Simulation summary

## junction between CdSe and CdS, strained to InP (001)
HSE06 + SOC results
Ec(CdS) - Ec(CdSe): 0.134 eV
Ev(CdSe) - Ev(CdS): 0.654 eV
theoretical band gap of CdSe: 1.30 eV
theoretical band gap of CdS: 2.09 eV

## InAs0.4375P0.5625/In0.75Ga0.25As on InAs0.4375P0.5625(110)
HSE06 + SOC results
Ec(In0.75Ga0.25As) - Ec(InAs0.4375P0.5625): -0.225 eV
Ev(InAs0.4375P0.5625) - Ev(In0.75Ga0.25As): -0.227 eV
theoretical band gap of InAs0.4375P0.5625: 0.875 eV
theoretical band gap of In0.75Ga0.25As: 0.423 eV

## junction between ZnxCd1−xSe (x = 0.375) and Zn0.5625Cd0.0625Mg0.375S0.625Se0.1875Te0.1875, strained to InP (001)
HSE06 + SOC results
Ec(Zn0.5625Cd0.0625Mg0.375S0.625Se0.1875Te0.1875) - Ec(Zn0.375Cd0.625Se): 0.823 eV
Ev(Zn0.375Cd0.625Se) - Ev(Zn0.5625Cd0.0625Mg0.375S0.625Se0.1875Te0.1875): 0.0747 eV
theoretical band gap of Zn0.375Cd0.625Se: 1.62 eV
theoretical band gap of Zn0.5625Cd0.0625Mg0.375S0.625Se0.1875Te0.1875: 2.52 eV

## junction between Si1−xGex (x = 0.28125) and Si, strained to Si (110)
HSE06 + SOC results
Ec(Si) - Ec(Si0.71875Ge0.28125): -0.0611 eV
Ev(Si0.71875Ge0.28125) - Ev(Si): 0.308 eV
theoretical band gap of Si0.71875Ge0.28125: 0.876 eV
theoretical band gap of Si: 1.12 eV

## junction between AlAs1−xPx (x = 0.4375) and Al0.9375Ga0.0625As0.9375P0.0625, strained to GaAs (001)
HSE06 + SOC results
Ec(Al0.9375Ga0.0625As0.9375P0.0625) - Ec(AlAs0.5625P0.4375): 0.232 eV
Ev(AlAs0.5625P0.4375) - Ev(Al0.9375Ga0.0625As0.9375P0.0625): -0.163 eV
theoretical band gap of AlAs0.5625P0.4375: 1.91 eV
theoretical band gap of Al0.9375Ga0.0625As0.9375P0.0625: 1.98 eV

## In0.1875Al0.0625Ga0.75Sb/In0.5Al0.5Sb on In0.375Al0.625Sb(110)
HSE06 + SOC results
Ec(In0.5Al0.5Sb) - Ec(In0.1875Al0.0625Ga0.75Sb): 0.654 eV
Ev(In0.1875Al0.0625Ga0.75Sb) - Ev(In0.5Al0.5Sb): 0.212 eV
theoretical band gap of In0.1875Al0.0625Ga0.75Sb: 0.170 eV
theoretical band gap of In0.5Al0.5Sb: 1.04 eV

## junction between InAs and InxAl1−xAs (x = 0.75), strained to In0.75Al0.25As (001)
HSE06 + SOC results
Ec(In0.75Al0.25As) - Ec(InAs): 0.336 eV
Ev(InAs) - Ev(In0.75Al0.25As): 0.200 eV
theoretical band gap of InAs: 0.316 eV
theoretical band gap of In0.75Al0.25As: 0.851 eV

## junction between AlxGa1−xN (x = 0.4375) and AlN, strained to AlN (10−10)
HSE06 + SOC results
Ec(AlN) - Ec(Al0.4375Ga0.5625N): 0.779 eV
theoretical band gap of Al0.4375Ga0.5625N: 4.33 eV
theoretical band gap of AlN: 5.64 eV

## junction between GaAs0.0625P0.8125Sb0.125 and InxAl1−xP (x = 0.5), strained to GaAs (001)
HSE06 + SOC results
Ec(In0.5Al0.5P) - Ec(GaAs0.0625P0.8125Sb0.125): -0.0320 eV
Ev(GaAs0.0625P0.8125Sb0.125) - Ev(In0.5Al0.5P): 0.694 eV
theoretical band gap of GaAs0.0625P0.8125Sb0.125: 1.54 eV
theoretical band gap of In0.5Al0.5P: 2.20 eV

## junction between Si1−xGex (x = 0.5) and Ge, strained to Si (001)
HSE06 + SOC results
Ec(Ge) - Ec(Si0.5Ge0.5): 0.216 eV
Ev(Si0.5Ge0.5) - Ev(Ge): -0.541 eV
theoretical band gap of Si0.5Ge0.5: 0.781 eV
theoretical band gap of Ge: 0.455 eV

## junction between SrSnO3 and KTaO3, strained to GdScO3 (001)
a dielectric-dependent hybrid + SOC results
remark: this method failed a lab check: barrier for electrons
Ec(KTaO3) - Ec(SrSnO3): -0.317 eV

## junction between MgS0.25Se0.625Te0.125 and HgxCd1−xS (x = 0.5625), strained to InP (001)
HSE06 + SOC results
Ec(Hg0.5625Cd0.4375S) - Ec(MgS0.25Se0.625Te0.125): -1.86 eV
Ev(MgS0.25Se0.625Te0.125) - Ev(Hg0.5625Cd0.4375S): -0.221 eV
theoretical band gap of MgS0.25Se0.625Te0.125: 3.12 eV
theoretical band gap of Hg0.5625Cd0.4375S: 1.04 eV

## junction between GaP and AlAs, strained to GaAs0.75P0.25 (001)
HSE06 + SOC results
Ec(AlAs) - Ec(GaP): -0.0568 eV
Ev(GaP) - Ev(AlAs): 0.190 eV
theoretical band gap of GaP: 1.76 eV
theoretical band gap of AlAs: 1.89 eV

## junction between ZnxCd1−xSe (x = 0.4375) and Hg0.4375Cd0.25Mg0.3125S0.875Se0.125, strained to Zn0.5Cd0.5Se (001)
HSE06 + SOC results
Ec(Hg0.4375Cd0.25Mg0.3125S0.875Se0.125) - Ec(Zn0.4375Cd0.5625Se): -0.362 eV
Ev(Zn0.4375Cd0.5625Se) - Ev(Hg0.4375Cd0.25Mg0.3125S0.875Se0.125): 0.378 eV
theoretical band gap of Zn0.4375Cd0.5625Se: 1.68 eV
theoretical band gap of Hg0.4375Cd0.25Mg0.3125S0.875Se0.125: 1.70 eV

## junction between InxGa1−xAs (x = 0.375) and In0.625Ga0.375As0.8125P0.1875, strained to InP (001)
HSE06 + SOC results
Ec(In0.625Ga0.375As0.8125P0.1875) - Ec(In0.375Ga0.625As): 0.00902 eV
Ev(In0.375Ga0.625As) - Ev(In0.625Ga0.375As0.8125P0.1875): 0.115 eV
theoretical band gap of In0.375Ga0.625As: 0.602 eV
theoretical band gap of In0.625Ga0.375As0.8125P0.1875: 0.725 eV

## junction between CaxPb1−xHfO3 (x = 0.5) and BaxCa1−xZrO3 (x = 0.5), strained to Ca0.5Pb0.5HfO3 (001)
a dielectric-dependent hybrid + SOC results
remark: this method failed a lab check: barrier for electrons
Ec(Ba0.5Ca0.5ZrO3) - Ec(Ca0.5Pb0.5HfO3): -0.386 eV

## junction between In0.0625Al0.1875Ga0.75N and InxGa1−xN (x = 0.1875), strained to GaN (0001)
HSE06 + SOC results
Ec(In0.1875Ga0.8125N) - Ec(In0.0625Al0.1875Ga0.75N): -0.598 eV
theoretical band gap of In0.0625Al0.1875Ga0.75N: 3.31 eV
theoretical band gap of In0.1875Ga0.8125N: 2.39 eV

## junction between Ge and Si1−xGex (x = 0.875), strained to Ge (001)
HSE06 + SOC results
Ec(Si0.125Ge0.875) - Ec(Ge): 0.0164 eV
Ev(Ge) - Ev(Si0.125Ge0.875): 0.0793 eV
theoretical band gap of Ge: 0.716 eV
theoretical band gap of Si0.125Ge0.875: 0.811 eV

## junction between InxGa1−xAs (x = 0.0625) and Al0.1875Ga0.8125As0.75Sb0.25, strained to GaAs (001)
HSE06 + SOC results
Ec(Al0.1875Ga0.8125As0.75Sb0.25) - Ec(In0.0625Ga0.9375As): 0.258 eV
Ev(In0.0625Ga0.9375As) - Ev(Al0.1875Ga0.8125As0.75Sb0.25): -0.259 eV
theoretical band gap of In0.0625Ga0.9375As: 1.19 eV
theoretical band gap of Al0.1875Ga0.8125As0.75Sb0.25: 1.19 eV

## junction between AlxGa1−xAs (x = 0.125) and In0.0625Al0.3125Ga0.625As0.75P0.25, strained to In0.125Al0.875As (001)
HSE06 + SOC results
Ec(In0.0625Al0.3125Ga0.625As0.75P0.25) - Ec(Al0.125Ga0.875As): 0.258 eV
Ev(Al0.125Ga0.875As) - Ev(In0.0625Al0.3125Ga0.625As0.75P0.25): 0.180 eV
theoretical band gap of Al0.125Ga0.875As: 1.28 eV
theoretical band gap of In0.0625Al0.3125Ga0.625As0.75P0.25: 1.72 eV

## junction between Si and Si1−xGex (x = 0.09375), strained to Si (110)
HSE06 + SOC results
Ec(Si0.90625Ge0.09375) - Ec(Si): 0.0224 eV
Ev(Si) - Ev(Si0.90625Ge0.09375): -0.106 eV
theoretical band gap of Si: 1.12 eV
theoretical band gap of Si0.90625Ge0.09375: 1.04 eV

## junction between ZnSe and ZnxCd1−xSe (x = 0.5625), strained to ZnSe (001)
HSE06 + SOC results
Ec(Zn0.5625Cd0.4375Se) - Ec(ZnSe): -0.457 eV
Ev(ZnSe) - Ev(Zn0.5625Cd0.4375Se): -0.105 eV
theoretical band gap of ZnSe: 2.32 eV
theoretical band gap of Zn0.5625Cd0.4375Se: 1.76 eV

## junction between GaAs and Al0.125Ga0.875As0.9375Sb0.0625, strained to GaAs (001)
HSE06 + SOC results
Ec(Al0.125Ga0.875As0.9375Sb0.0625) - Ec(GaAs): 0.0516 eV
Ev(GaAs) - Ev(Al0.125Ga0.875As0.9375Sb0.0625): -0.0467 eV
theoretical band gap of GaAs: 1.30 eV
theoretical band gap of Al0.125Ga0.875As0.9375Sb0.0625: 1.31 eV

## junction between GaAs and In0.5Al0.25Ga0.25As0.3125P0.6875, strained to In0.5Al0.25Ga0.25As0.3125P0.6875 (001)
HSE06 + SOC results
Ec(In0.5Al0.25Ga0.25As0.3125P0.6875) - Ec(GaAs): 0.240 eV
Ev(GaAs) - Ev(In0.5Al0.25Ga0.25As0.3125P0.6875): 0.407 eV
theoretical band gap of GaAs: 1.10 eV
theoretical band gap of In0.5Al0.25Ga0.25As0.3125P0.6875: 1.75 eV

## junction between InP and MgS, strained to In0.3125Ga0.6875As (110)
HSE06 + SOC results
remark: this method failed a lab check: barrier for electrons
Ec(MgS) - Ec(InP): 0.720 eV

## junction between PbHfO3 and BaZrO3, strained to PbHfO3 (001)
a dielectric-dependent hybrid + SOC results
remark: this method failed a lab check: barrier for electrons
Ec(BaZrO3) - Ec(PbHfO3): 0.734 eV

## In0.5Al0.5P/In0.25Ga0.75As0.6875P0.3125 on GaAs(001)
HSE06 + SOC results
Ec(In0.25Ga0.75As0.6875P0.3125) - Ec(In0.5Al0.5P): -0.200 eV
Ev(In0.5Al0.5P) - Ev(In0.25Ga0.75As0.6875P0.3125): -0.692 eV
theoretical band gap of In0.5Al0.5P: 2.20 eV
theoretical band gap of In0.25Ga0.75As0.6875P0.3125: 1.31 eV

## junction between InxGa1−xP (x = 0.6875) and InxAl1−xP (x = 0.6875), strained to In0.6875Ga0.3125P (001)
HSE06 + SOC results
Ec(In0.6875Al0.3125P) - Ec(In0.6875Ga0.3125P): 0.337 eV
Ev(In0.6875Ga0.3125P) - Ev(In0.6875Al0.3125P): 0.135 eV
theoretical band gap of In0.6875Ga0.3125P: 1.63 eV
theoretical band gap of In0.6875Al0.3125P: 2.10 eV

## junction between CdS0.25Se0.4375Te0.3125 and GaSb, strained to GaSb (110)
HSE06 + SOC results
remark: this method failed a lab check: barrier for electrons
Ec(GaSb) - Ec(CdS0.25Se0.4375Te0.3125): 0.542 eV

## In0.8125Al0.1875P/GaP0.5625Sb0.4375 on Al0.0625Ga0.9375As(001)
HSE06 + SOC results
Ec(GaP0.5625Sb0.4375) - Ec(In0.8125Al0.1875P): 0.265 eV
Ev(In0.8125Al0.1875P) - Ev(GaP0.5625Sb0.4375): -0.792 eV
theoretical band gap of In0.8125Al0.1875P: 1.87 eV
theoretical band gap of GaP0.5625Sb0.4375: 1.35 eV

## Zn0.3125Cd0.6875Se/Cd0.375Mg0.625S0.1875Se0.8125 on InP(001)
HSE06 + SOC results
Ec(Cd0.375Mg0.625S0.1875Se0.8125) - Ec(Zn0.3125Cd0.6875Se): 0.537 eV
Ev(Zn0.3125Cd0.6875Se) - Ev(Cd0.375Mg0.625S0.1875Se0.8125): 0.581 eV
theoretical band gap of Zn0.3125Cd0.6875Se: 1.56 eV
theoretical band gap of Cd0.375Mg0.625S0.1875Se0.8125: 2.67 eV

## junction between InxAl1−xP (x = 0.5) and InxGa1−xAs (x = 0.0625), strained to In0.5Al0.5P (001)
HSE06 + SOC results
Ec(In0.0625Ga0.9375As) - Ec(In0.5Al0.5P): -0.234 eV
Ev(In0.5Al0.5P) - Ev(In0.0625Ga0.9375As): -0.784 eV
theoretical band gap of In0.5Al0.5P: 2.19 eV
theoretical band gap of In0.0625Ga0.9375As: 1.17 eV